Calculated properties

According to r²SCAN on r²SCAN+rVV10 geometries, a surface Ta atom (bonded to 2 H and 10 Ta, and to C and Si of the adsorbate; 0.2 Å above the adsorbate-free surface's top heavy atom) beside the adsorbed product of the step SiHMe3 → SiMe3* + H* on clean Ta(110) surface (coverage 0.81 per nm²) (remark: the product may have lower forms) has a ground-state partial charge on Ta from Bader analysis of 0.38 e and an atoms-in-molecules (AIM) charge on Ta with the core vacancy present and its charge counted of -0.34 e.